Calculated properties

According to ωB97X-D3(BJ), gaseous SnMe3(CH2SiMe3)⁺ (doublet, cation of: trimethyl(trimethylsilylmethyl)tin) has a maximum Hirshfeld spin on an individual methyl ligand of 0.10 and a Hirshfeld spin population on the trimethylsilylmethyl ligand of 0.74.